Computed values

## monoclinic HfO2, C dopant on an O site paired with a Lu dopant on a Hf site (C(O)–Lu(Hf)), charge +2, spin 1/2, on the O site with 3 Hf at a mean 2.08 Å, about C1 symmetry, nucleus: Hf with 6 O at 2.06 to 2.22 Å and 1 C at 2.30 Å, 2.3 Å from the atom with the most spin
HSE06 results
Voronoi spin population of the atom: 0.097 electrons
s contribution to the site's PAW-sphere spin magnetisation: 0.001 electrons
net p-electron spin within the atom's projector augmented-wave sphere: 0.006 electrons
Nd↑ − Nd↓ in the atom's PAW sphere: 0.082 electrons

## distorted, bare (100) slab of cubic TaN, surface Ta atom (bonded to 5 N, and to F of the adsorbate; 0.5 Å below the adsorbate-free surface's top heavy atom; one of 4 alike) beside reacted SF4 (split into S (on Ta) and 4 × F (on Ta)), surface coverage 0.65 nm⁻²
r2SCAN on r2SCAN+rVV10 geometries results
remark: the thin slab distorts; the surface is metastable, as it has a lower form; other products may be lower
net Bader charge of the tantalum atom in the ground state: 2.21 e
Bader charge on core-ionised Ta, counting the hole's positive charge: 1.72 e
range (max − min) of Ta 4f7/2 shifts over like atoms in the initial-state approximation: 0.31 eV

## bare Co(0001), surface Co atom (bonded to 9 Co, and to N of the adsorbate; 0.1 Å above the adsorbate-free surface's top heavy atom; one of 3 alike) beside the adsorbed product of the step Ti(NMe2)4 → Ti(NMe2)3* + NMe2*, coverage 1.19 per nm²
RPBE ΔSCF on r2SCAN+rVV10 geometries results
remark: its lab check passed, but had no case like this; the product may have lower forms; about the mean of a spin-split line
Co 2p3/2 binding energy shift relative to the substrate peak: -0.09 eV

## MgAl2O4 glass, one triplet O2 molecule, at one cell's bottleneck, in a ring of 3 Al, 2 Mg and 5 O atoms, centred 1.61 Å from the nearest atom of the undisturbed glass, closest contact O to O 2.21 Å, at the transition state
r2SCAN+rVV10 results
remark: a learned potential made the glass; bonds of the glass change; the search can miss sites where the gas takes an electron or reacts; for the intact gas, which may also react with the glass; the gas is partly an ion, which semilocal DFT favours; a lower path may be missing
highest harmonic eigenfrequency of the guest with the glass immobilised: 1370 cm⁻¹
harmonic vibrational frequency of the guest's 2nd highest mode with the glass atoms frozen: 350 cm⁻¹
3rd highest guest harmonic frequency in the frozen-host approximation: 330 cm⁻¹
harmonic vibrational frequency of the guest's 4th highest mode with the glass atoms frozen: 280 cm⁻¹
harmonic vibrational frequency of the guest's 5th highest mode with the glass atoms frozen: 260 cm⁻¹